DFT results

Compound  Space group  System  Theory  Remark  Result
Cd5SSe3Te  R3m  -  Stillinger-Weber (force field)  -  frequency of the lowest Γ-point optical mode (negative values denote imaginary frequencies) 38.08 cm⁻¹
MgCd7Te8  P3m1  -  LDA  doubtful: it includes the strain energy of another functional's geometry  formation energy from the elements -0.33 eV atom⁻¹
ordered Si₀.₃Ge₀.₇  R3m, #160  +1% biaxial strain in the (0001) plane  AM05  -  volume 22.5 A^3/atom
CsYCdBr₆  P312, #149  -  LDA  -  average electron effective mass 0.53 mₑ
V₃Si₂  P4/mbm, #127  -  PET-MAD-S 1.6 (machine-learned potential)  -  Hill shear modulus 117.6 GPa; polycrystalline Young's modulus (Hill) 288.8 GPa; C11 329.3 GPa; C12 136.4 GPa; C13 96.57 GPa; C33 285.3 GPa
Rb2CsIrO6  Fm-3m  -  LDA  -  average electron effective mass 0.97 mₑ
anti-CdI2-type Ti₂O  -  -  PBEsol+U  -  N(E) within ~0.2 eV of EF 0.368 states/eV per atom; mean Fermi speed 3.915 10⁵ m/s
ScZr₂Al  I-4m2, #119  -  HSE  -  frequency of the lowest Γ-point optical mode (negative values denote imaginary frequencies) 109.3 cm⁻¹
RbZnAs  P63/mmc  -  GGA-PBEsol  doubtful: the gap is so narrow that the bands may be inverted  average electron effective mass 0.04 mₑ
Ge3Si2C  I-4m2  +1% biaxial strain in the (001) plane  GFN1-xTB (tight binding)  -  volume 19.9 A^3/atom
ZrNb₃N₄  I4/mmm, #139  -  LDA  -  calculated energy gap 0.00 eV
CuGaSn  P4/nmm  -  LDA  -  calculated energy gap 0.00 eV
Cu₂Al₃  I4/mmm, #139  -  r²SCAN  -  formation energy from the elements -0.13 eV atom⁻¹
OsOI2  Immm  -  optB88-vdW  -  calculated energy gap 0.00 eV
Cu₂ZnSiS₂Se₂  Fmm2, #42  -3% biaxial strain in the (001) plane  r²SCAN  -  frequency of the lowest Γ-point optical mode (negative values denote imaginary frequencies) 72.01 cm⁻¹
SnMo₂CGe₂  I-4m2, #119  -  PBEsol+DMFT  -  maximum PM-phase persistent d-shell moment 0.166 μ_B; maximum equal-time d-shell moment 1.759 μ_B; mass enhancement m*/m 1.114
MgAgAs-type TiPtGe  -  +3% biaxial strain in the (110) plane, other dimensions held  LDA  -  calculated smallest direct gap 1.467 eV
InAl₃PSb₃  R3m, #160  on the lattice of GaAl3PSb3  GGA-PBEsol  -  frequency of the lowest Γ-point optical mode (negative values denote imaginary frequencies) 36.12 cm⁻¹
K2ZnSiTe4  I-42m  -  N12  -  Debye temperature derived from elastic moduli 159.4 K
B₄P₂AsSb  Amm2, #38  -  GGA-PBEsol  -  longitudinal wave velocity of the polycrystalline aggregate 8.145 km s⁻¹; transverse elastic wave velocity in the polycrystal 5.177 km s⁻¹; Debye temperature derived from elastic moduli 711.0 K
Y₂HfIn₂  Immm, #71  -  HSE  -  N(E) within ~0.2 eV of EF 0.895 states/eV per atom
Na₂N₂Cl  C2/m, #12  -  PET-MAD-S 1.6 (machine-learned potential)  -  volume 16.7 A^3/atom
Pd2Si3  P63/mmc  -  OFR2  -  N(E) within ~0.2 eV of EF 0.268 states/eV per atom
Ti2MoRu9  P-3m1  -  mBEEF  -  N(E) within ~0.4 eV of EF 1.098 states/eV per atom